Computed values

compound  space group  case  method  remark  result
BaAuSn3  I4mm, No. 107  (100) slab, 7.5 Å film  r²SCAN  doubtful  density of states within about 0.2 eV of the Fermi level 0.524 states/eV per atom
HfZr2Co3  P-3m1, No. 164  (10-10) slab, 11.5 Å film  HSE06  -  density of states within about 0.2 eV of the Fermi level 0.388 states/eV per atom; spin polarisation near the Fermi level 20.29 %; largest spin moment on one atom 1.710 μB
CaCuIn  P-62m, No. 189  (10-10) slab, 6.4 Å film  HSE06  doubtful  density of states within about 0.2 eV of the Fermi level 0.413 states/eV per atom
Ta6Mo  I4/mmm, No. 139  -  WC  -  density of states within about 0.2 eV of the Fermi level 1.238 states/eV per atom
V2TaNbO8  Immm, No. 71  (010) slab, 9.8 Å film  SCAN+rVV10  -  density of states within about 0.2 eV of the Fermi level 0.255 states/eV per atom; spin polarisation near the Fermi level 98.42 %; largest spin moment on one atom 2.244 μB
Co2Pd2Ni  I4mm, No. 107  -  PBEsol  -  density of states within about 0.2 eV of the Fermi level 1.089 states/eV per atom; spin polarisation near the Fermi level -64.77 %; shear modulus (Hill average) 93.22 GPa; Young's modulus (Hill average) 245.0 GPa; elastic constant C11 379.8 GPa; elastic constant C12 107.7 GPa
AgGeSeS2  C2/m, No. 12  two-dimensional structure, 1 layer  r2SCAN+D3(BJ)  -  density of states within about 0.2 eV of the Fermi level 0.586 states/eV per atom
Pd2NiF8  C2/m, No. 12  (100) slab, 8.9 Å film  WC  not the ground state  density of states within about 0.2 eV of the Fermi level 0.555 states/eV per atom; largest spin moment on one atom 0.986 μB
Mo2Pd3  I4/mmm, No. 139  (110) slab, 7.7 Å film  r²SCAN  -  density of states within about 0.2 eV of the Fermi level 0.869 states/eV per atom
ZrCuGe  P4/nmm, No. 129  (001) slab, 13.3 Å film  PBEsol  -  density of states within about 0.2 eV of the Fermi level 0.544 states/eV per atom
HfZrC  P3m1, No. 156  (11-20) slab, 6.5 Å film  PBEsol  -  density of states within about 0.2 eV of the Fermi level 0.992 states/eV per atom
LaNiGeN  P4/nmm, No. 129  (100) slab, 5.7 Å film  LDA  -  density of states within about 0.2 eV of the Fermi level 0.480 states/eV per atom
Mg2PdBi  P4/mmm  (110) surface, 4.6 Å film  MS-PBEl  -  density of states within about 0.2 eV of the Fermi level 0.345 states/eV per atom
Ta3Mo4  R-3m, No. 166  (10-11) slab, 11.4 Å film  PBEsol  -  density of states within about 0.2 eV of the Fermi level 0.780 states/eV per atom
MgRhIn2  Cmcm, No. 63  (001) slab, 8.4 Å film  PBEsol  -  density of states within about 0.2 eV of the Fermi level 0.524 states/eV per atom
Ta5Pt  Cmmm, No. 65  (100) slab, 10.0 Å film  r²SCAN  -  density of states within about 0.2 eV of the Fermi level 0.920 states/eV per atom
PtNiCu3  Imm2, No. 44  (110) slab, 6.3 Å film  r²SCAN  -  density of states within about 0.2 eV of the Fermi level 0.781 states/eV per atom
CoSn  -  film with its surfaces parallel to the (10-10) planes, about 10 Å thick, with Pb for the outermost Sn  r²SCAN  -  density of states within about 0.2 eV of the Fermi level 0.725 states/eV per atom; spin polarisation near the Fermi level -29.68 %; largest spin moment on one atom 1.660 μB
Sc3CoZn2  P4/mmm  (110) surface, 9.0 Å film  HISS  -  density of states within about 0.2 eV of the Fermi level 0.394 states/eV per atom; spin polarisation near the Fermi level 16.14 %; largest spin moment on one atom 1.729 μB
LaZrCu  Cmcm, No. 63  -  SOGGA  -  density of states within about 0.2 eV of the Fermi level 1.020 states/eV per atom
CuP4  -  (010) film, about 7 Å thick, with Sb for the outermost P  r²SCAN  -  density of states within about 0.2 eV of the Fermi level 0.394 states/eV per atom
HfCoAl2  Cmcm, No. 63  (001) slab, 13.2 Å film  PBEsol  -  density of states within about 0.2 eV of the Fermi level 0.453 states/eV per atom
InAlPSb  P21/m, No. 11  (001) slab, 9.7 Å film  HSE06  -  density of states within about 0.2 eV of the Fermi level 0.340 states/eV per atom
ScWO4  Cmmm, No. 65  (010) slab, 13.9 Å film  HSE06  -  density of states within about 0.2 eV of the Fermi level 0.224 states/eV per atom
Mg2Au3Bi  P4/mmm, No. 123  -  r2SCAN+SOC  -  density of states within about 0.2 eV of the Fermi level 0.386 states/eV per atom
Ta2NbWC4  P4mm, No. 99  (110) slab, 8.8 Å film  r2SCAN+SOC  -  density of states within about 0.2 eV of the Fermi level 0.437 states/eV per atom
Ti3Ru  Cmcm, No. 63  (010) slab, 8.8 Å film  HSE06  -  density of states within about 0.2 eV of the Fermi level 0.588 states/eV per atom
Rh4InSe8  F-43m, No. 216  (001) slab, 10.5 Å film  PBEsol  -  density of states within about 0.2 eV of the Fermi level 0.489 states/eV per atom
Y2SiSe  R-3m, No. 166  -  optB86b-vdW  -  density of states within about 0.2 eV of the Fermi level 0.228 states/eV per atom; mean Fermi velocity 4.606 10⁵ m/s
Ag2RhCl6  R-3, No. 148  two-dimensional structure, 2 layers  BEEF-vdW  -  density of states within about 0.2 eV of the Fermi level 1.254 states/eV per atom
TiPdGe  P-6m2, No. 187  (11-20) slab, 8.5 Å film  rMS-RPBEl  -  density of states within about 0.2 eV of the Fermi level 0.723 states/eV per atom
Mg13Mn  C2/m, No. 12  (100) slab, 12.3 Å film  r²SCAN  not the ground state  density of states within about 0.2 eV of the Fermi level 0.416 states/eV per atom; largest spin moment on one atom 3.978 μB